Calculated properties

silicon-doped o-HfO2 (Pbcn), dopant content 6.25% of cation sites, on a (111) polar-phase template at +3% epitaxial strain, in its own energetically favored orientation, one Hf30Si2O64 quasirandom configuration by r²SCAN+rVV10 → effective CN of Si 5.8, average bond distance of Si to its bonded neighbors 1.830 angstrom, effective CN of Hf 5.8, average bond distance of Hf to its bonded neighbors 2.086 angstrom, effective CN of O 2.8, average bond distance of O to its bonded neighbors 2.057 angstrom